Simulation summary

Within AM05, Na2YScSeS3 in Pm, No. 6 is found to have a formation energy per atom of -1.85 eV per atom.

CsKNa2C4 in Pmm2, No. 25 was studied in PET-OMat-S (machine-learned potential), where its bulk modulus K equals 22 GPa.

SnGe8Pb3 in Pmm2, No. 25 (pressurized to 1.5 GPa) was studied in GGA-PBEsol (remark: without LO-TO splitting), where its maximum zone-center phonon frequency (no LO-TO splitting) equals 256 cm^-1.

HfZrRu2Sb2 in P-4m2, No. 115 (uniaxial strain ∥ [110]: +2.4%) was studied in MACE-MPA-0 (machine-learned potential), where its cell volume per atom equals 21.3 A^3/atom.

Within GGA-PBEsol, Sc2BiSbO8 in Cmmm, No. 65 (remark: without LO-TO splitting) is found to have a maximum zone-center phonon frequency (no LO-TO splitting) of 722 cm^-1.

LuInF4 in C2/c, No. 15 was studied in PET-MAD-S 1.6 (machine-learned potential), where its lowest zone-centre optic mode frequency (negative when imaginary) equals 28.32 cm^-1.

BaHfN2 in P4/nmm, No. 129 was studied in PET-MAD-S 1.6 (machine-learned potential), where its lowest zone-centre optic mode frequency (negative when imaginary) equals 73.71 cm^-1.

Within HSE, V4CuGa in Cmmm, No. 65 is found to have a formation energy per atom of -0.01 eV per atom.